formula; symmetry; system; theory; remark; result; experiment
BiSbSeTe2; R-3m; -; rev-vdW-DF2; -; ΔHf -0.25 eV atom⁻¹; -
Ga5P2As2Sb; C2; -; PBEsol; -; "directionally averaged hole effective mass (harmonic mean) 0.125 m_0; Hill shear modulus 43.88 GPa; modulus of elasticity (Hill average) 109.0 GPa; νH 0.243; Vickers hardness HV from an empirical formula 6.625 GPa"; -
Zr6CoSn2; P-62m; Hf substitutional on Zr (13-fold site), 1-in-18 replacement; r²SCAN; -; "a-axis length 7.973 angstrom; lattice parameter c 3.492 angstrom; average of the 13 shortest interatomic distances from the doping site 3.219 angstrom; change in average atomic volume -0.228 %"; -
β′-molybdenum(VI) oxide; -; Co substitutional on Mo (site 1 of 2), 1-in-8 replacement; PBEsol+DMFT; -; "highest long-lived on-site d-electron moment in the paramagnetic (PM) phase 2.193 μ_B; largest instantaneous d-shell moment m_inst 2.572 μ_B"; -
BaCu3InS4; Ama2; Ga substitutional on In, 1-in-4 replacement; PBEsol; -; energy of substitution -0.39 eV; -
wurtzite-stannite copper zinc silicon sulfide; -; -; PBEsol+D3; -; "calculated maximum bandgap in the neighbourhood of the Fermi energy 1.320 eV; calculated electronic gap between occupied and empty levels 1.320 eV"; band gap 2.94 eV (orthorhombic, wurtzite-derived)
Ca2PbBr6; -; Cl substitutional on Br (next to 1 Ca and 2 Pb) in a sheet, 1-in-18 replacement; HSE06; -; conduction band minimum below the vacuum level 3.23 eV; -
Ti2Mo3; R-3m; (11-20) slab, t_film = 6.6 Å; BEEF-vdW; -; workfunction 4.75 eV; -
Ge8SSe3Te4; Pm; neutral Te antisite on the Se site (site 2 of 3), vs. pure elements, 32 atoms/cell; HSE06; doubtful: it includes the strain energy of another functional's geometry; formation enthalpy 0.32 eV; -
NiAu2CuSn2; Immm; -; SevenNet-l3i5 (machine-learned potential); -; ΔHf -0.11 eV atom⁻¹; -
In4GaAs5; I4/m; -; PET-MAD-S 1.6 (machine-learned potential); -; "Hill shear modulus 34.09 GPa; modulus of elasticity (Hill average) 87.18 GPa; single-crystal elastic constant C11 126.1 GPa; single-crystal elastic constant C12 41.13 GPa; single-crystal elastic constant C13 29.05 GPa; single-crystal elastic constant C33 140.4 GPa"; -
TlGaO2; Ima2; (010) slab, t_film = 4.0 Å; LDA; -; VBM depth below vacuum 5.53 eV; -
AlGeO3; P-31m; (10-10) surface, 8.4 Å film; vdW-DF; -; VBM depth below vacuum 6.74 eV; -
PtInF6; C2/m; -; r2SCAN+rVV10; -; volume 13.8 Å3/atom; -
MgAg2GeS4; Pmn21; Si substitutional on Ge, 1-in-4 replacement; OFR2; -; "calculated maximum bandgap in the neighbourhood of the Fermi energy 1.303 eV; calculated electronic gap between occupied and empty levels 1.303 eV"; -
rock-salt gallium nitride; -; Ta substitutional on Ga, 1-in-27 replacement; HSE06; -; "calculated maximum bandgap in the neighbourhood of the Fermi energy 1.874 eV; calculated electronic gap between occupied and empty levels 0.000 eV"; undoped GaN (2H, P63mc): band gap 3.5 eV (2 K, gap at Gamma)
IrSb; P63/mmc; (11-20) slab, t_film = 6.0 Å; optPBE-vdW; doubtful: it includes the strain energy of another functional's geometry; E_surf 1.23 J m⁻²; -
rhombohedral perovskite BiAlO3; -; -; PBEsol; -; electron band mass 0.40 m_0; -
Co2AlSi2; P-3m1; Zn substitutional on Co, 1-in-12 replacement; PBEsol; -; energy of substitution 2.08 eV; -
BaIrIn2; Cmcm; (001) slab, t_film = 8.1 Å; r2SCAN+SOC; -; electronic density of states near the Fermi level (within about 0.2 eV) 0.618 states/eV per atom; -
Sc7CBr12; R3; S substitutional on Br (site 3 of 4), 1-in-24 replacement; PBEsol; -; electronic density of states near the Fermi level (within about 0.4 eV) 0.427 states/eV per atom; -
Ti4V2C3N3; P3m1; neutral interstitial C, vs. pure elements, 48 atoms/cell; HSE06; doubtful: it includes the strain energy of another functional's geometry; formation enthalpy 5.43 eV; -
CoWP2; P63/mmc; (11-20) slab, t_film = 4.9 Å; optB86b-vdW; -; calculated band-gap energy 0.00 eV; -
CdZn3SeTe3; Cm; -; PBEsol; -; electron band mass 0.08 m_0; -
VRu2Zn; P4/mmm; Hf substitutional on vanadium, 12.5% Hf-doped; r²SCAN; -; "a-axis length 3.021 angstrom; lattice parameter c 5.930 angstrom; average of the 8 shortest interatomic distances from the doping site 2.653 angstrom; change in average atomic volume 1.684 %"; -
Ti3FeCoZn; I4/mmm; -; MS-PBEl; -; calculated band-gap energy 0.00 eV; -
MgRuO4; P2/c; (001) slab, t_film = 10.1 Å; AM05; -; electronic density of states near the Fermi level (within about 0.2 eV) 0.695 states/eV per atom; -
ordered GaTe0.5S0.5; P-3m1; nanosheet, 2 layers thick; rev-vdW-DF2; -; conduction band minimum below the vacuum level 4.90 eV; -
HgZnSeTe; P3m1; (11-20) surface, 8.6 Å film; HSE06; -; calculated lowest direct bandgap 1.806 eV; -
Al4P3As; P3m1; (11-20) surface, 7.8 Å film; LDA; -; conduction band minimum below the vacuum level 4.11 eV; -
Pd2GeO6; C2/m; sheet, 1 layer; HLE16; -; conduction band minimum below the vacuum level 8.62 eV; -
Ir4Rh5; I4/mmm; neutral O interstitial, 27-atom supercell, Rh-rich conditions; MACE-MPA-0 (machine-learned potential); -; formation enthalpy 2.53 eV; -